Simulation summary

ligand-exchange pathway from InF3 + SnCl4 to InClF2 + SnCl3F in the gas phase / CCSD(T)//ωB97X-D3(BJ) (remark: not checked against measurements) / heat of reaction ΔH at 298 K: -30.4 kJ/mol
amorphous InGaZnO_x (In/Ga/Zn molar ratio 1/1/4), hydroxyl's O at interstitial H (charge -1; with two electrons trapped on metals) / LAK on r2SCAN geometries (remark: such values missed their lab check; a learned potential made the glass; most sites may ionize in a larger cell; some sites aren't minima in HSE06; some sites include a lasting rearrangement of the glass; most sites are probably less stable than at charge +1) / unsigned ¹⁷O QCC (C_Q), avg. of 26 sites: 5.54 MHz / lowest absolute value of C_Q(¹⁷O) across 26 sites: 2.90 MHz / greatest magnitude of C_Q = e²qQ/h for ¹⁷O among 26 sites: 8.04 MHz / 1σ scatter of absolute ¹⁷O C_Q values over 26 sites: 1.25 MHz / mean magnitude of the ¹⁷O quadrupolar coupling constant C_Q over the 5 sites coordinated by 1 Ga and 2 Zn: 5.39 MHz / mean magnitude of the ¹⁷O quadrupolar coupling constant C_Q over the 3 sites coordinated by 1 In and 1 Zn: 6.23 MHz
wurtzite zinc oxide, Mn_Zn center, within the relaxation time approximation at 300 K, 1 × 10^20 defects per cm^3, each with charge +1 and 4 unpaired electrons, no scattering by free carriers / HSE06 (partly with r2SCAN force constants) + T-matrix and Boltzmann transport (remark: the same calculation in r2SCAN missed its lab check on dopants that give free carriers; the defect's scattering is probably a little low; leaves out scattering by the defect's spin or reorientation; from a small supercell, whose images affect the defect strongly) / phonon frequency f_50 at 50% of the accumulated κ_ph: 1.9 THz / MFP at the 50% point of the phonon thermal conductivity accumulation function: 120 nm
originally adsorbate-free β-Si3N4(10-10) following uptake of 4.5 H atoms nm⁻², reaction 1/2 H2(g) → H(surface), cell area 1.32 nm² / HSE06//r2SCAN+rVV10 (remark: not checked against measurements; a rebuilt layer, which a real surface needn't reach) / average reaction energy from zero to this coverage: -1.72 eV / incremental reaction energy, averaged from 3.0 per nm² up to this coverage: -1.76 eV